Sr2Pt4GaSn3 (space group P-4m2) was studied in r2SCAN meta-GGA, where its nearest-neighbour bond length d(Pt–Ga) equals 2.64 Å, its nearest-neighbour bond length d(Pt–Sn) equals 2.64 Å and its nearest-neighbour bond length d(Sr–Sn) equals 3.49 Å.
Within r2SCAN meta-GGA, Rb2Ni3NpS6 (space group Fmmm) is found to have a nearest-neighbour bond length d(Ni–S) of 2.20 Å, a nearest-neighbour bond length d(Np–S) of 2.71 Å and a nearest-neighbour bond length d(Rb–S) of 3.32 Å.
Within r2SCAN meta-GGA, Ca3AgIn12 (space group P4/mmm) is found to have a nearest-neighbour bond length d(Ag–In) of 3.14 Å, a distance between nearest indium atoms of 3.14 Å and a nearest-neighbour bond length d(Ca–In) of 3.28 Å.
La$_2$Ir$_2$Pt$_2$P$_3$ (space group I-4m2) was studied in r2SCAN meta-GGA, where its nearest-neighbour bond length d(Pt–P) equals 2.34 Å, its nearest-neighbour bond length d(Ir–P) equals 2.46 Å and its nearest-neighbour bond length d(La–P) equals 3.11 Å.
TiTaNb$_2$ (space group F-43m) was studied in r2SCAN meta-GGA, where its nearest-neighbour bond length d(Ta–Nb) equals 2.85 Å, its nearest-neighbour bond length d(Ti–Nb) equals 2.85 Å and its nearest-neighbour bond length d(Ti–Ta) equals 2.85 Å.
Within r2SCAN meta-GGA, LaY$_3$Mn$_4$Si$_4$ (space group P4mm) is found to have a nearest-neighbour bond length d(Mn–Si) of 2.53 Å, a nearest-neighbour bond length d(Y–Si) of 3.01 Å and a nearest-neighbour bond length d(La–Si) of 3.07 Å.
Within r2SCAN meta-GGA, Tb$_5$Ni$_2$In$_4$ (space group Pbam) is found to have a nearest-neighbour bond length d(Tb–Ni) of 2.75 Å, a nearest-neighbour bond length d(Ni–In) of 2.83 Å and a nearest-neighbour bond length d(Tb–In) of 3.16 Å.
IrSbAs (space group P21/c) was studied in r2SCAN meta-GGA, where its nearest-neighbour bond length d(Ir–As) equals 2.46 Å and its nearest-neighbour bond length d(Ir–Sb) equals 2.66 Å.